Zn(NO₃)₂ (zinc dinitrate) (Pa3̄) by HSE06 -> theoretical energy gap 5.5 eV
Rb(O2)3 (C2/c) by HSE06 -> theoretical energy gap 0.5 eV
Ga1 O8 Rb1 Se2 (P3̄) by HSE06 -> theoretical energy gap 5.3 eV
CuZn4(TeO3)4Cl2 (P-1) by HSE06 -> theoretical energy gap 3.8 eV
InVO₄ (indium orthovanadate) (I4₁/amd) by HSE06 -> theoretical energy gap 4.2 eV
In1 Rh4 Se8 (F4̄3m) by r2SCAN -> theoretical energy gap 0.0 eV
Rb2KEuCl6 (R-3m) by HSE06 -> theoretical energy gap 2.7 eV
Cu1 F7 K1 Zr1 (Cmcm) by HSE06 -> theoretical energy gap 5.0 eV